DFT results

crystal, space group, functional, result
KSrMoCl6 (potassium strontium molybdenum chloride), "P-31c, no. 163", r²SCAN+U+rVV10, average Bader volume of K 21.4 Å³; average Bader volume of Sr 19.2 Å³; average Bader volume of Mo 14.1 Å³; average Bader volume of Cl 34.7 Å³
Sr3Pt2Ga4, C2/m, DFT-r2SCAN, reflection dip wavelength λ_dip 720 nm; dip reflectance 58 %
CsMg2Zn2P3 (cesium magnesium zinc phosphide), "Pmmm, no. 47", DFT-HSE06, computed minimum direct band gap 1.81 eV; computed E_gap with SO coupling 1.79 eV
NaTlO2 (sodium thallium oxide), "R-3m, no. 166", r²SCAN + spin-orbit coupling, spin splitting of the valence band 0.00 meV; valence-band spin-splitting coefficient α 0.00 eV Å; conduction-band spin splitting 0.00 meV; coefficient α of the linear-in-k spin splitting in the conduction band 0.00 eV Å
Ba3PaPu2O9, C2/m, DFT-r2SCAN, magnitude of the Pu spin magnetic moment with spin-orbit coupling 3.70 Bohr magnetons
Ca2Rh4PtSb3 (calcium rhodium platinum antimonide), "P-4m2, no. 115", DFT-r2SCAN, Ca 3d partial density of states at the Fermi level per eV per Ca atom 0.39; Rh 4d partial density of states at the Fermi level per eV per Rh atom 0.84; Pt 5d partial density of states at the Fermi level per eV per Pt atom 1.16; Sb 5s partial density of states at the Fermi level per eV per Sb atom 0.044; Sb 5p partial density of states at the Fermi level per eV per Sb atom 0.51
Sc5ZrN4 (scandium zirconium nitride), "C2/m, no. 12", DFT-r2SCAN, B0 150 GPa
Cs3Sc(AsO4)2, "P-3m1, no. 164", DFT-r2SCAN, hole eff. mass (ab plane) 6.1 m0; mh* along c 3.2 m0
SrTeSe2, Pm, r²SCAN+rVV10, computed VBM–CBM gap 0.00 eV
CuZrSnS4 (copper zirconium tin sulfide), "Imma, no. 74", DFT-r2SCAN, Cu 3d partial density of states at the Fermi level per eV per Cu atom 0.081; Zr 4d partial density of states at the Fermi level per eV per Zr atom 0.78; Sn 5s partial density of states at the Fermi level per eV per Sn atom 0.49; Sn 5p partial density of states at the Fermi level per eV per Sn atom 0.024; S 3p partial density of states at the Fermi level per eV per S atom 0.15
C13H16O, "Cc, no. 9", r²SCAN+rVV10, elastic shear modulus 6.7 GPa; Young's modulus of elasticity 17.1 GPa; Poisson coefficient 0.28; density ρ 1.28 g cm⁻³; bulk modulus 12.6 GPa; elastic anisotropy (universal index) 0.54
NiPt3Zn2 intermetallic, "P4/mmm, no. 123", DFT-r2SCAN, mean Bader effective charge QB of Ni 0.45 e; mean Bader effective charge QB of Pt -0.60 e; mean Bader effective charge QB of Zn 0.68 e
CaZn10Al2 intermetallic, "Fmmm, no. 69", DFT-r2SCAN, Zn 3d PDOS per atom integrated over occupied states 10; DOS-weighted average of E − EF over occupied Zn 3d states -7.89 eV; Al 3p PDOS per atom integrated over occupied states 3.3; DOS-weighted average of E − EF over occupied Al 3p states -4.21 eV
ScAuGa intermetallic, "P-6m2, no. 187", DFT-r2SCAN, volume-normalized absorption cross section of a small nanosphere in water (400–700 nm) 16 μm²/μm³; volume-normalized absorption cross section of a small nanosphere in water (700–1350 nm) 5.1 μm²/μm³
La5AgSi2 (lanthanum silver silicide), "I4/mcm, no. 140", DFT-r2SCAN, average Bader volume of La 28.7 Å³; average Bader volume of Ag 37.8 Å³; average Bader volume of Si 28.9 Å³
C2H16B9N, "P2_1, no. 4", r²SCAN+rVV10, average Bader volume of C 10.1 Å³; average Bader volume of H 9.2 Å³; average Bader volume of B 5.7 Å³; average Bader volume of N 18.2 Å³
Fe4Nb2O9 (iron niobium oxide), "Cc, no. 9", r²SCAN+U shifted to the HSE06 gap, computed offset of the absorption onset above the band gap 0.12 eV; direct absorption onset at α = 10 μm⁻¹ 3.00 eV; absorption coefficient at 589 nm from direct transitions 0.00 per μm; η_max of an ideal 0.5 μm thick solar cell (direct transitions only) 10.8 %
CuSb2 (copper antimonide), "Pnnm, no. 58", DFT-r2SCAN, N(EF) with SOC 0.42 per eV per atom
YFeGa4, P21/m, DFT-r2SCAN, ΔEf -0.37 eV atom⁻¹
Ba2Au3Zn4In intermetallic, "P-4m2, no. 115", DFT-r2SCAN, N(EF) with SOC 0.48 per eV per atom
Ag3Cr(PO4)2, "C2/m, no. 12", DFT-HSE06, computed minimum direct band gap 3.42 eV
Na3AlS3 (sodium aluminum sulfide), "P2_1/c, no. 14", DFT-r2SCAN, mean Bader effective charge QB of Na 0.86 e; mean Bader effective charge QB of Al 2.34 e; mean Bader effective charge QB of S -1.64 e
Hf3IrCu2 intermetallic, "P-3m1, no. 164", DFT-r2SCAN, Hf 5d partial density of states at the Fermi level per eV per Hf atom 1.02; Ir 5d partial density of states at the Fermi level per eV per Ir atom 0.13; Cu 3d partial density of states at the Fermi level per eV per Cu atom 0.20
Sc6ZnP2S3, "C2/m, no. 12", DFT-r2SCAN, elastic stiffness C46 -20.2 GPa